{"formula": "one Ga atom on free-standing monolayer 1H-WS2 with one S vacancy in the upper face", "xc": "rev-vdW-DF2 on r2SCAN+rVV10 geometries", "remark": "not checked against measurements", "penetration barrier from above, relative to the landing site [eV]": 5.86, "permeation barrier through the sheet from the lower side, relative to the adsorption site where the atom lands [eV]": 5.32}
{"formula": "one Cu atom on free-standing monolayer 1H-WSe2 with O in place of one Se of the upper face", "xc": "rev-vdW-DF2 on r2SCAN+rVV10 geometries", "remark": "not checked against measurements", "penetration barrier from above, relative to the landing site [eV]": 2.63, "permeation barrier through the sheet from the lower side, relative to the adsorption site where the atom lands [eV]": 2.60}
{"formula": "one Pd atom on free-standing pristine monolayer h-BN, at 4% biaxial tension", "xc": "HSE06+rVV10 on r2SCAN+rVV10 geometries", "remark": "not checked against measurements", "energy barrier for passing through the monolayer from the landing site [eV]": 6.23}
{"formula": "one Mo atom on a free-standing 1H-MoTe2 sheet with an O impurity on one Te site of the upper surface", "xc": "HSE06+rVV10 on r2SCAN+rVV10 geometries", "remark": "not checked against measurements; a trap on the path costs more to leave; from below, a trap on the path costs more to leave", "penetration barrier from above, relative to the landing site [eV]": 1.54, "permeation barrier through the sheet from the lower side, relative to the adsorption site where the atom lands [eV]": 0.62}
{"formula": "one Ir atom on free-standing single-layer trigonal-prismatic (1H) MoS2 with one top-face S vacancy, at 2% biaxial tensile strain", "xc": "r2SCAN+rVV10", "remark": "not checked against measurements; from below, a trap on the path costs more to leave", "penetration barrier from above, relative to the landing site [eV]": 3.20, "permeation barrier through the sheet from the lower side, relative to the adsorption site where the atom lands [eV]": 0.92}
{"formula": "one Au atom on a free-standing 1H-MoTe2 sheet with an O impurity on one Te site of the upper surface", "xc": "r2SCAN+rVV10", "remark": "not checked against measurements", "penetration barrier from above, relative to the landing site [eV]": 1.48, "permeation barrier through the sheet from the lower side, relative to the adsorption site where the atom lands [eV]": 1.54}
{"formula": "single Li atom on unsupported 1H-phase WS2 monolayer with a pore left by removing one W and its full shell of six S", "xc": "RPBE on r2SCAN+rVV10 geometries", "remark": "not checked against measurements; the empty opening is metastable; leaving the opening costs more", "energy barrier for passing through the monolayer from the landing site [eV]": 0.02}
{"formula": "one lead atom on an unsupported 1H-phase MoS2 monolayer with one sulfur vacancy on the upper side", "xc": "r2SCAN+rVV10", "remark": "not checked against measurements; assumes that the spin changes freely", "penetration barrier from above, relative to the landing site [eV]": 7.94, "permeation barrier through the sheet from the lower side, relative to the adsorption site where the atom lands [eV]": 6.10}
{"formula": "one Au atom on a free-standing 1H-MoS2 sheet with an O impurity on one S site of the upper surface", "xc": "r2SCAN+rVV10", "remark": "not checked against measurements", "penetration barrier from above, relative to the landing site [eV]": 5.74, "permeation barrier through the sheet from the lower side, relative to the adsorption site where the atom lands [eV]": 5.81}
{"formula": "one Pd atom on free-standing single-layer trigonal-prismatic (1H) MoS2 with one top-face S vacancy, at 2% biaxial tensile strain", "xc": "rev-vdW-DF2 on r2SCAN+rVV10 geometries", "remark": "not checked against measurements", "penetration barrier from above, relative to the landing site [eV]": 5.02, "permeation barrier through the sheet from the lower side, relative to the adsorption site where the atom lands [eV]": 3.12}
{"formula": "Mo/1H-WS2 free-standing monolayer with a four-S vacancy cluster made of two adjacent empty columns (one Mo atom)", "xc": "rev-vdW-DF2 on r2SCAN+rVV10 geometries", "remark": "not checked against measurements; leaving the opening costs more", "energy barrier for passing through the monolayer from the landing site [eV]": 2.10, "energy barrier for passing through the monolayer from its lowest-energy site [eV]": 2.20}
{"formula": "single In atom on freestanding 1T-TiS2 monolayer with one S vacancy in the top S layer", "xc": "RPBE on r2SCAN+rVV10 geometries", "remark": "not checked against measurements; a trap on the path costs more to leave", "penetration barrier from above, relative to the landing site [eV]": 2.57, "permeation barrier through the sheet from the lower side, relative to the adsorption site where the atom lands [eV]": 2.88}